Within DFT-r2SCAN, bismuth substituting for silicon (site 1 of 3) in ordered Sn0.0625Si0.4375Ge0.5 (space group P3m1, #156) (7.14% Bi) is found to have a unit-cell edge length a of 7.999 Å, a length of lattice vector c of 6.567 Å, a ⟨d_NN⟩ (dopant site, 4-fold coordination) of 2.710 Å and a relative change in volume per atom of 2.926 %. Gold substituting for germanium in Ti5Ge3 (space group P6_3/mcm, #193) (1 in 12) was studied in DFT-r2SCAN, where its unit-cell edge length a equals 7.564 Å, its length of lattice vector c equals 5.217 Å, its ⟨d_NN⟩ (dopant site, 11-fold coordination) equals 2.790 Å and its relative change in volume per atom equals 0.799 %. Ta substituting for Rh in NbRh (space group P4/mmm) (1 in 16) was studied in DFT-r2SCAN, where its unit-cell edge length a equals 2.867 Å, its length of lattice vector c equals 3.857 Å, its ⟨d_NN⟩ (dopant site, 12-fold coordination) equals 2.901 Å and its relative change in volume per atom equals 1.419 %. Within DFT-r2SCAN, nickel substituting for platinum (site 4 of 4) in V2Pt9Au (space group P4/mmm, #123) (1 in 18) (remark: doubtful) is found to have a unit-cell edge length a of 3.899 Å, a length of lattice vector c of 11.79 Å, a ⟨d_NN⟩ (dopant site, 12-fold coordination) of 2.736 Å and a relative change in volume per atom of -1.103 %. Within DFT-r2SCAN, Mn substituting for Cr in Sc2CrH6 (space group Fm-3m) (1 in 4) is found to have a unit-cell edge length a of 6.527 Å, a ⟨d_NN⟩ (dopant site, 6-fold coordination) of 1.618 Å and a relative change in volume per atom of -0.567 %. Within r²SCAN+D3(BJ), W2V2S5Te3 (space group Pm) is found to have a unit-cell edge length a of 5.707 Å, a b lattice parameter of 3.287 Å and a length of lattice vector c of 13.28 Å. Within DFT-r2SCAN, tin substituting for niobium in monoclinic AlNbO4 (space group C2/m, #12) (25% Sn) is found to have a unit-cell edge length a of 12.14 Å, a b lattice parameter of 3.793 Å, a length of lattice vector c of 6.520 Å, a ⟨d_NN⟩ (dopant site, 6-fold coordination) of 2.054 Å and a relative change in volume per atom of 1.521 %. Antimony substituting for silicon in wurtzite-kesterite Ag2ZnSiS4 (1 in 4) was studied in DFT-HSE06, where its unit-cell edge length a equals 6.502 Å, its b lattice parameter equals 6.713 Å, its length of lattice vector c equals 10.23 Å, its ⟨d_NN⟩ (dopant site, 4-fold coordination) equals 2.481 Å and its relative change in volume per atom equals 3.131 %. Selenium substituting for tellurium (3-fold site) in In2Te3 (space group Cm, #8) (1 in 21) was studied in DFT-PBEsol, where its unit-cell edge length a equals 7.512 Å, its b lattice parameter equals 13.05 Å, its length of lattice vector c equals 4.342 Å, its ⟨d_NN⟩ (dopant site, 3-fold coordination) equals 2.666 Å and its relative change in volume per atom equals -0.854 %. Strontium substituting for calcium in CaRu2P2 (space group I4/mmm, #139) (1 in 5) was studied in DFT-r2SCAN, where its unit-cell edge length a equals 4.047 Å, its length of lattice vector c equals 10.14 Å, its ⟨d_NN⟩ (dopant site, 16-fold coordination) equals 3.235 Å and its relative change in volume per atom equals 2.999 %. Carbon substituting for sulfur (site 2 of 3) in Ag3PS4 (space group Pmn2_1, #31) (1 in 16) was studied in DFT-HSE06, where its unit-cell edge length a equals 7.630 Å, its b lattice parameter equals 6.871 Å, its length of lattice vector c equals 6.522 Å, its average distance from the dopant atom to the nearest neighboring atom equals 1.730 Å and its relative change in volume per atom equals -2.828 %. Within DFT-r2SCAN, Zr3W3N4 (space group C2, #5) is found to have a unit-cell edge length a of 9.143 Å, a b lattice parameter of 5.312 Å and a length of lattice vector c of 6.074 Å.